Calculated properties

## Pb₄SnS₃Se₂(010) surface (Imm2, orthorhombic), 11.9 Å film
r2SCAN results
calculated band gap Eg: 1.37 eV

## Ti₂NbFe (Cmmm, orthorhombic)
r2SCAN results
calculated band gap Eg: 0.00 eV

## Ti5Ru4Pd (P4/mmm), (101) surface, 9.0 Å film
EV93 results
calculated band gap Eg: 0.00 eV

## MoRh₃Zn₂(101) surface (P4/mmm, tetragonal), 10.9 Å film
LDA results
calculated band gap Eg: 0.00 eV

## ScCu3Ga2 (P63/mmc), (10-10) surface, 7.2 Å film
HSE06 results
calculated band gap Eg: 0.00 eV

## Rb₂PBr₅, thin (100)-oriented layer, about 12 Å thick (on the ordered crystal's own axes), with I for the outermost Br
HSE06 results
calculated band gap Eg: 2.82 eV

## Ag₃AsS₄ (I-42m, tetragonal)
HSE06 results
calculated band gap Eg: 1.60 eV

## ZrMoSi(100) surface (Pnma, orthorhombic), 3.5 Å film
BLYP results
calculated band gap Eg: 0.00 eV

## In4GaTe3Se2 (R3m), (010) surface, 6.3 Å film
LDA results
calculated band gap Eg: 0.00 eV

## Cd6Se4TeS (C222)
EV93 results
calculated band gap Eg: 1.23 eV

## RuIr₂Co₂, thin (0001)-oriented layer, about 10 Å thick (on the ordered crystal's own axes), with Ag for the outermost Ir
optB86b-vdW results
calculated band gap Eg: 0.00 eV

## HfNb₂CN₂(110) surface (I4mm, tetragonal), 8.9 Å film
rev-vdW-DF2 results
calculated band gap Eg: 0.00 eV

## ordered SnTe₀.₂₅S₁.₇₅ (P3m1, trigonal)
HISS+SOC results
calculated band gap Eg: 1.55 eV

## Ir₃Rh, thin (111)-oriented layer, about 9 Å thick, with Fe for the outermost Rh
HISS results
calculated band gap Eg: 0.00 eV

## BaMgAuGa₂(100) surface (Imm2, orthorhombic), 8.9 Å film
HSE06 results
calculated band gap Eg: 0.00 eV

## LiPdH (P4/mmm), (110) surface, 9.7 Å film
PBEsol results
calculated band gap Eg: 0.00 eV